First-principles data

Al4GeSiY2Zn2 (Amm2, #38) / HSE06 / formation energy per atom: -0.4 eV atom⁻¹
Lu5O4Y3 (C2, #5) / SevenNet-0 (machine-learned potential) / formation energy per atom: -2.0 eV atom⁻¹
Ba2CuPd (R3m, #160) / TPSS (remark: doubtful: it includes the strain energy of another functional's geometry) / formation energy per atom: -0.3 eV atom⁻¹
BeRu3Ti4 (Im-3m, #229) / r2SCAN (remark: doubtful: it includes the strain energy of another functional's geometry) / formation energy per atom: -0.6 eV atom⁻¹
Cu5Sn (R32, #155) / r2SCAN / formation energy per atom: 0.0 eV atom⁻¹
TaNb (Fd-3m) / r2SCAN / formation energy per atom: 0.0 eV atom⁻¹
Cu2O (P43212, #96) / SevenNet-0 (machine-learned potential) / formation energy per atom: -0.4 eV atom⁻¹; vs experimental value: Cu2O (Pn-3m): formation enthalpy -170.7 kJ/mol, or -0.5897 eV/atom (298 K)
orthorhombic AgCNS / HSE06 / formation energy per atom: 0.2 eV atom⁻¹; vs experimental value: AgCNS (thiocyanate, C2/c): formation enthalpy 21 kcal/mol (298 K)
NiSnZr4 (I422, #97) / MACE-MPA-0 (machine-learned potential) / formation energy per atom: -0.3 eV atom⁻¹
CdPb2Sn2Te5 (Imm2, #44) / HSE06 / formation energy per atom: -0.4 eV atom⁻¹
Al2AsP (C2/m, #12) / PBEsol / formation energy per atom: -0.2 eV atom⁻¹
FeOZr3 (Pm-3m, #221) / r2SCAN (remark: not the ground state) / formation energy per atom: -1.0 eV atom⁻¹
Al6As5Bi2Ga (R3m, #160) / LDA (remark: doubtful: it includes the strain energy of another functional's geometry) / formation energy per atom: -0.3 eV atom⁻¹
Ge2Si2Ti3W (Pmmm, #47) / MACE-MPA-0 (machine-learned potential) / formation energy per atom: -0.3 eV atom⁻¹
PCl2Br (P1) / RPA@r2SCAN (remark: doubtful: it includes the strain energy of another functional's geometry) / formation energy per atom: -0.6 eV atom⁻¹
B2MgNi2 (I4/mmm, #139) / RPA@r2SCAN / formation energy per atom: -0.2 eV atom⁻¹